DFT results

Within r²SCAN, the (201) surface of Ti2Co2SnSe in P-4m2 (no spin) (remark: may be polar) is found to have a surface energy of 1.9 J/m2.
NaCl-type thulium monosulfide was studied in r²SCAN, where its volume equals 20 Å³/atom.